Task: estimate the PET-MAD-S 1.6+D3(BJ) (machine-learned potential) result for RbAlAsH (R3m, rhombohedral).
Answer: average volume per atom 22.7 Å³/atom